Simulation summary

Compound  Space group  Case  Functional  Result
rhombohedral ordered Mg0.2Zn0.8O  R3m  biaxial ε_∥ = +3%, (0001) plane  MACE-MPA-0 (machine-learned potential)  atomic volume 12.9 A^3/atom
ScInN2  P4/mmm  -  DFT (PBE)  K_0 180 GPa
trigonal Al5InSb6  P31m  -  RPBE  atomic volume 32.0 A^3/atom
monoclinic Si5C3  Cm  biaxial ε_∥ = -2.4%, (001) plane  DFT (PBEsol)  atomic volume 12.2 A^3/atom
orthorhombic AlB6N6P  Fmm2  -  PBE+D3(BJ)  atomic volume 10.6 A^3/atom
hexagonal ordered Sn0.5Ge0.5  P63mc  -  DFT (PBE)  relative energy E_rel (reference: I-4m2 structure) -123.1 meV atom⁻¹
rhombohedral MnCo  R-3m  -  DFT (PBE)  density of electronic states g(E) within roughly 0.4 eV on either side of the Fermi level 1.628 states/eV per atom; spin polarisation in the vicinity of the Fermi level 4.53 %; maximum spin magnetic moment on a single atom 0.551 μB
trigonal ordered Sn0.125Si0.875C  P3m1  biaxial ε_∥ = +2.4%, (0001) plane  DFT (PBEsol)  calculated minimum direct band gap 2.492 eV